First-principles data

We ran PET-OMat-S (machine-learned potential) on hexagonal Ga1 Zn1 Zr6 (space group P-6m2, No. 187) and found that its lowest zone-centre optic mode frequency (negative when imaginary) is 84.55 1/cm. When triclinic Cu1 S6 Y3 (space group P-1, No. 2) is calculated with r2SCAN+D3(BJ)-ATM, the formation energy is -1.8 eV atom⁻¹. We ran HSE on orthorhombic Ag1 Mo2 Pt1 (space group Pmm2, No. 25) and found that its DOS within ~0.2 eV of E_F is 0.443 states/eV per atom and its mean magnitude of the group velocity on the Fermi surface is 4.774 10⁵ m/s. When orthorhombic Cr4 N1 (space group Cmmm, No. 65) is calculated with TPSS, the atomic volume is 10 Å³ per atom. We ran HISS on Ta2C (space group P-31m) and found that its DOS within ~0.4 eV of E_F is 0.268 states/eV per atom. When CaGa3Al4 (space group P4/mmm) is calculated with r²SCAN, the ρ_calc is 3.808 g/cm^3, the mean nearest-neighbour (NN) spacing is 2.660 Å, the lattice parameter a is 4.428 Å, the lattice parameter c is 7.944 Å and the average of the 16 shortest interatomic distances from the Ca site is 3.383 Å. We ran HSE on SrPbP (space group P4/nmm) and found that its calculated energy band gap is 0.0 eV. When orthorhombic Al3 Ga3 P4 Sb2 (space group Pmm2, No. 25) is calculated with r²SCAN (remark: without LO-TO splitting), the ω_max(Γ) is 440 1/cm.